Simulation summary

Formula; Symmetry; System; Functional; Remark; Surface energy per unit area [J/m²]; experimental value
ZnMoO4; P21/c; (010) surface, 10.2 Å film; HSE06; -; 0.25; -
Fe7GaAl4; P-3m1; (10-10) facet, 3.5 Å thick; mBEEF; doubtful: it includes the strain energy of another functional's geometry; 2.19; -
Sc2TiAs3; I4/mmm; (110) surface, 10.6 Å film; SevenNet-0 (machine-learned potential); -; 0.48; -
TiIrZn2; F-43m; (110) facet, 6.5 Å thick; HSE06; doubtful: it includes the strain energy of another functional's geometry; 1.70; -
PdNiSb; F-43m; (110) facet, 4.1 Å thick; PBEsol; -; 1.28; -
Nb; Fd-3m; (111) surface, 11.0 Å film; HSE06; doubtful: it includes the strain energy of another functional's geometry; 2.58; Nb (Im-3m): mean surface energy = 2.1 J/m² (high temperature, printed temperature unit doubtful)
CuBiSF2; Cmcm; (110) facet, 7.3 Å thick; r²SCAN; -; 0.26; -
Sr2CaO3; P-3m1; (10-10) facet, 9.2 Å thick; SevenNet-l3i5+D3(BJ) (machine-learned potential); -; 1.78; -
SrGeTeO6; P312; (11-20) facet, 7.6 Å thick; PBEsol; -; 1.22; -
Sr2Zn2GeSn; P-6m2; (11-20) facet, 4.5 Å thick; LDA; doubtful: it includes the strain energy of another functional's geometry; 0.88; -
AgCd2GaSe4; I-42m; (100) facet, 12.0 Å thick; PBEsol; -; 0.56; -
TiPdGe; P-6m2; (11-20) facet, 10.6 Å thick; rMS-RPBEl; doubtful: it includes the strain energy of another functional's geometry; 1.74; -
TiCo; Pnma; (100) surface, 10.4 Å film; MACE-MPA-0 (machine-learned potential); -; 2.29; -
CoPdNi3; R3m; (11-20) facet, 7.6 Å thick; EAM (force field); -; 1.87; -
WVO4; P-421m; (001) facet, 11.1 Å thick; HSE06; doubtful: it includes the strain energy of another functional's geometry; 0.25; -
HfTiSi; P-62m; (10-10) surface, 12.0 Å film; PBEsol; -; 2.62; -
InGeI3; Cmcm; (110) surface, 16.5 Å film; HSE06; doubtful: the cells may differ in a second way, such as a distortion that only some of them made, so their differences needn't come from the stated change; 0.06; -
CaZnSbH; R-3m; (11-20) facet, 10.8 Å thick; r²SCAN; -; 0.54; -
MoCo3; Pmmn; (100) surface, 8.0 Å film; EAM (force field); -; 1.82; -
SrCuCo2F8; Cmmm; (010) facet, 7.2 Å thick; r²SCAN; doubtful; 0.38; -
Zr3Se4; C2/m; (001) facet, 11.8 Å thick; HSE06; doubtful: it includes the strain energy of another functional's geometry; 1.17; -
AuIn8Bi2; C2/m; (001) facet, 14.5 Å thick; r²SCAN; doubtful: it includes the strain energy of another functional's geometry; 0.27; -
PtSbTe; P213; (001) facet, 13.1 Å thick; r²SCAN; -; 0.39; -
CaMg3Zn; P21/m; (010) facet, 6.4 Å thick; HISS; doubtful: it includes the strain energy of another functional's geometry; 0.73; -